Computed values

C₂Cl₄N₃Bi [No. 63]
functional: r²SCAN+D3(BJ)
V/N: 20.4 Å^3/atom

GeSi₆C [No. 38]
functional: rSCAN
density of states within about 0.2 eV of the Fermi energy: 0.065 states/eV per atom